DFT results

According to r2SCAN meta-GGA, orthorhombic Ru4ScZr3 in Pmmm, #47 has a distance between the nearest zirconium and ruthenium atoms of 2.77 angstrom and a distance between the nearest scandium and ruthenium atoms of 2.81 angstrom.

According to r2SCAN meta-GGA, ScCu2Al in Fm-3m (remark: metallic, and in good metals electrons carry most of the heat) has a Wiedemann–Franz estimate of κ_e at T = 300 K of 54 W/m·K, a B/G ratio of 2.08, a speed of sound (longitudinal) of 5.87 km/s, a shear wave velocity of 3.17 km/s, a mean acoustic wave velocity of 3.54 km/s, a T_Debye of 432 K and a κ_L,min of 1.1 W/m·K.

According to r2SCAN meta-GGA, hexagonal Sn in P63/mmc, #194 has a worst-axis resistivity scaling figure of merit ρ_0 × λ of 7.29 ×10⁻¹⁶ Ω m².

According to r2SCAN meta-GGA, tetragonal Ga2Sn in I4/mmm, #139 has a Bader partial charge averaged over Ga sites of -0.02 e and a Bader partial charge averaged over Sn sites of 0.04 e.

According to r2SCAN+rVV10, Tl2Cr2USe6 in C2/m has an E above hull of 29 meV atom⁻¹, a cohesive energy of the solid of 4.05 eV/atom, a ρ_calc of 6.97 g/cm3 and a formation energy with SOC of -0.899 eV/atom.

At the r2SCAN meta-GGA level, tetragonal AuPt4Si3Y2 in P-4m2, #115 shows an ε′(633 nm) of -5.1 and an optical dielectric constant (imaginary part, 633 nm) of 10.

According to r2SCAN meta-GGA, monoclinic Cu2Pd3Pt7 in P2/m, #10 has a N_4d(E_F) of Pd in states/(eV·Pd atom) of 1.31, a N_5d(E_F) of Pt in states/(eV·Pt atom) of 1.36 and a N_3d(E_F) of Cu in states/(eV·Cu atom) of 0.38.

At the r2SCAN+rVV10 level, tetragonal SiTe2 in I-42d, #122 shows an effective mass of electrons of 0.50 m_e.

At the r2SCAN meta-GGA level, BaPt3Ga2 in P6/mmm shows an interband ε_2 at 0.5 eV of 33, an interband ε_2 at 0.75 eV of 37, an interband ε_2 at 1 eV of 48, an interband ε_2 at 1.25 eV of 32, an interband ε_2 at 1.5 eV of 20 and an interband ε_2 at 2 eV of 13.

At the r2SCAN meta-GGA level, orthorhombic Ga4PdPtY2 in Amm2, #38 shows a V_zz at the Pd nucleus of 4.41 ×10²¹ V/m², a quadrupole asymmetry parameter for palladium of 0.59, an absolute value of the nuclear quadrupole coupling constant of palladium of 70.3 MHz and a frequency of the uppermost Pd NQR line of 19.9 MHz.

At the r2SCAN meta-GGA level, Sc10Ge3As3 in P-62m shows an interband ε_2 at 0.5 eV of 41, an interband ε_2 at 0.75 eV of 28, an interband ε_2 at 1 eV of 19, an interband ε_2 at 1.25 eV of 12, an interband ε_2 at 1.5 eV of 18 and an interband ε_2 at 2 eV of 15.

At the HSE06 hybrid DFT level, tetragonal BeN2Sn in I-42d, #122 shows a computed E_g^dir of 2.45 eV, a computed SOC-corrected band gap of 2.44 eV and a computed lowest direct energy gap with spin–orbit effects of 2.44 eV.

At the r2SCAN+U+rVV10 level, Na4LiVI8 in Cmmm shows a distance between the nearest vanadium and iodine atoms of 2.80 angstrom, a distance between the nearest lithium and iodine atoms of 2.99 angstrom and a distance between the nearest sodium and iodine atoms of 3.09 angstrom.

At the r2SCAN meta-GGA level, monoclinic K2Re3Se6 in C2/c, #15 shows an effective mass of holes in the b direction of 0.67 m_e, a hole effective mass along [001] of 3.4 m_e and an a-axis hole effective mass of 24 m_e.

At the r2SCAN meta-GGA level, monoclinic Ca2Mg3Pt2 in C2/m, #12 shows a V_zz at the Ca nucleus of -2.49 ×10²¹ V/m², a quadrupole asymmetry parameter for calcium of 0.53, an absolute value of the nuclear quadrupole coupling constant of calcium of 2.46 MHz and a frequency of the uppermost Ca NQR line of 0.512 MHz.

At the r2SCAN meta-GGA level, trigonal MgO6OsSr in P312, #149 shows a distance between the nearest osmium and oxygen atoms of 1.85 angstrom, a distance between the nearest magnesium and oxygen atoms of 2.05 angstrom and a distance between the nearest strontium and oxygen atoms of 2.52 angstrom.